Simulation summary

Calculations on the (401) surface of Sr3AlGe2 (C2/m) with r2SCAN yield a WF of 2.87 eV.